Computed values

PdCu4Sb [F-43m], neutral vacant Cu site (VCu), 24-atom supercell
functional: r²SCAN
mean outward shift of the defect site's first shell of neighbours: -0.102 Å
largest shift of a host atom: 0.178 Å

PdNiGe2 [P2_1/m]
functional: LDA
remark: doubtful: it includes the strain energy of another functional's geometry
formation energy: -0.4 eV per atom